Computed values

[MACE-MPA-0 (machine-learned potential)] Co5GaBC (space group Imm2): volume = 10 Å3/atom
[PBEsol] InAlGa2P3Sb (space group Pm): volume = 23 Å3/atom